First-principles data

DD-r2SCAN + one-dimensional multiphonon theory with HSE06 coupling gives O(As) in gallium arsenide (GaAs) (net spin 0 μB at charge +1 and 1 μB at charge 0) (remark: one charge is never the lowest (negative U); near or past the s-wave limit, so it only shows fast capture; such values missed their lab check badly, and real capture can be far faster) a direct multiphonon capture cross-section at 300 K (electron capture at charge +1) of 1.3e-12 cm².